{"compound": "MnSiTe₄Tl₂", "space_group": "I-42m", "method": "DFT-PBEsol", "bulk modulus B [GPa]": 28}
{"compound": "N₆TaTiZr₄", "space_group": "Amm2", "method": "PET-MAD-S 1.6 (machine-learned potential)", "bulk modulus B [GPa]": 238}
{"compound": "ZnGeAs₂ (zinc germanium diarsenide)", "space_group": "P-4m2", "method": "DFT-PBEsol", "bulk modulus B [GPa]": 68}
{"compound": "Ag₂Au₅Mn", "space_group": "I4/mmm", "method": "DFT-PBEsol", "bulk modulus B [GPa]": 152}
{"compound": "In₂S₂Se₃Zn₂", "space_group": "P-3m1", "method": "rev-vdW-DF2", "bulk modulus B [GPa]": 38}
{"compound": "AuRhS2", "space_group": "P2/c", "method": "PET-OMat-S (machine-learned potential)", "bulk modulus B [GPa]": 103}
{"compound": "Fe₆NbTi₅", "space_group": "Immm", "method": "SevenNet-l3i5 (machine-learned potential)", "bulk modulus B [GPa]": 189}
{"compound": "NiRu₂Ti", "space_group": "P4/mmm", "system": "lattice parameters set to WRu₂Ni values", "method": "DFT-r2SCAN", "bulk modulus B [GPa]": 234}
{"compound": "Ir₃Zn₂", "space_group": "R-3m", "method": "PET-OMat-S (machine-learned potential)", "bulk modulus B [GPa]": 224}
{"compound": "F₆NiPb", "space_group": "R-3", "method": "DFT-PBEsol", "bulk modulus B [GPa]": 30}
{"compound": "AgAuTa₃", "space_group": "Cm", "method": "EAM (force field)", "remark": "doubtful: it relaxed to a cell whose proportions differ from the given one's by over 8%", "bulk modulus B [GPa]": 148}
{"compound": "FO₃ScSr₂", "space_group": "P4/nmm", "method": "DFT-PBEsol", "bulk modulus B [GPa]": 104}
{"compound": "HgLi₂S₃SeSi", "space_group": "Cm", "method": "DFT-PBEsol", "bulk modulus B [GPa]": 43}
{"compound": "Au₂Br₆Te", "space_group": "R-3", "method": "MACE-MPA-0+D3(BJ) (machine-learned potential)", "bulk modulus B [GPa]": 15}
{"compound": "Zr3VIn2C2", "space_group": "P3m1", "method": "SevenNet-l3i5 (machine-learned potential)", "bulk modulus B [GPa]": 112}
{"compound": "BrINa₂", "space_group": "Imma", "method": "DFT-PBEsol", "bulk modulus B [GPa]": 19}